Simulation summary

(010)-oriented Ta₃Mo₂ surface (Fmmm), 9.2 Å film | EAM (force field) | surface formation energy: 2.05 J/m^2
(101)-oriented θ-Al₂Cu surface (I4/mcm), 3.8 Å film | DFT (LDA) (remark: doubtful: it includes the strain energy of another functional's geometry) | surface formation energy: 1.37 J/m^2
lautite (CuAsS) (Pnma), (010) surface, 3.8 Å film | DFT-PBEsol | surface formation energy: 0.45 J/m^2
KTiS2 (R-3m), (11-20) surface, 7.3 Å film | SevenNet-l3i5 (machine-learned potential) | surface formation energy: 0.26 J/m^2
(010)-oriented Ga₃P₂As surface (Imm2), 17.8 Å film | DFT-PBE | surface formation energy: 0.74 J/m^2
(100)-oriented BaCdPF surface (P4/nmm), 10.9 Å film | MACE-MPA-0 (machine-learned potential) | surface formation energy: 0.61 J/m^2
(110)-oriented tetragonal strontium carbide surface, 14.6 Å film | DFT-PBE | surface formation energy: 0.34 J/m^2
(100)-oriented CaNi₂As₂ surface (I4/mmm), 6.2 Å film | DFT-PBE | surface formation energy: 0.96 J/m^2
monoclinic Y2O3 (C2/m), (100) surface, 4.5 Å film | DFT-PBE (remark: doubtful: it includes the strain energy of another functional's geometry) | surface formation energy: 1.24 J/m^2 [experiment: Y2O3 (monoclinic, C2/m): mean surface energy 2.78 J/m² (surface enthalpy)]
(100)-oriented VNbS₄ surface (Cmmm), 8.2 Å film | DFT-PBEsol | surface formation energy: 0.45 J/m^2
Ni2GeSi (P21/m), (010) surface, 5.0 Å film | DFT (LDA) | surface formation energy: 2.01 J/m^2
(010)-oriented M'-yttrium tantalate surface, 5.4 Å film | MACE-MPA-0 (machine-learned potential) | surface formation energy: 0.52 J/m^2
β-TaNO (P21/c), (001) surface, 10.2 Å film | MACE-MPA-0 (machine-learned potential) | surface formation energy: 1.40 J/m^2
(100)-oriented TaSiAs surface (P4/nmm), 8.7 Å film | DFT-PBEsol | surface formation energy: 2.13 J/m^2
(100)-oriented LiLaVO₄ surface (P4/nmm), 7.6 Å film | DFT-r2SCAN (remark: doubtful: it includes the strain energy of another functional's geometry) | surface formation energy: 0.91 J/m^2
β-Y2Si2O7 (C2/m), (110) surface, 5.4 Å film | DFT (LDA) (remark: doubtful: it includes the strain energy of another functional's geometry) | surface formation energy: 1.48 J/m^2